Q: What does LAK on r2SCAN geometries give for a Zn atom (bonded to 4 O; 3.28 Å from the defect) at an O vacancy (charge +2; the missing O was bonded to 2 Ga and 2 Zn; nearest metals Zn at 2.4 Å, Ga at 2.4 Å, Zn at 2.5 Å, Ga at 3.0 Å and Zn at 3.1 Å) in amorphous indium gallium zinc oxide with an atomic ratio of In:Ga:Zn = 1:3:6 (remark: such values missed their lab check; a learned potential made the glass)?
A: The ⁶⁷Zn NQCC (C_Q) is 25.5 MHz.

Q: What does r2SCAN+rVV10 on rescaled r2SCAN geometries give for the V_Mo–F complex in Mo3Si (Pm-3n) (F coordinated by 3 Mo and 3 Si) (remark: not checked against measurements)?
A: The vacancy trapping energy of interstitial fluorine neglecting zero-point energy (positive when trapping is favorable) is 3.39 eV and the F–vacancy binding energy (relative to interstitial F, positive for attraction, with r2SCAN ZPE correction) is 3.42 eV.

Task: estimate the HSE06 on r2SCAN geometries result for an O atom (neighbours Zn at 2.00 Å (which has 4 O), Zn at 2.15 Å (3 O), In at 2.15 Å (5 O), In at 2.25 Å (5 O); 2.05 Å from the defect) at an O vacancy holding one H (charge -1; as H on metal; the missing O was bonded to 2 In and 1 Zn; nearest metals In at 2.0 Å, In at 2.1 Å, Zn at 2.7 Å, Zn at 3.5 Å and In at 3.6 Å) in amorphous InGaZnO4 of low density (5.53 g/cm³) (remark: such values missed their lab check; a learned potential made the glass; it may ionize in a larger cell; metals trap two of the electrons, and in HSE06 such forms are almost never as stable as charge +1).
Answer: NQCC C_Q for ¹⁷O -3.31 MHz and electric field gradient asymmetry parameter 0.28

Q: What does rev-vdW-DF2 give for subsurface interstitial O under the Si-terminated IrSi(011) surface (axes b < a < c, 1.3 O atoms/nm², most stable site 2.15 to 4.3 Å deep) (remark: a whole plane shifted sideways, so it may depend on the slab's size)?
A: The vertical offset of O above the highest atoms of the clean substrate is -3.37 angstrom, the nearest-neighbor O–Si distance is 1.71 angstrom and the QTAIM charge of O is -1.48 e.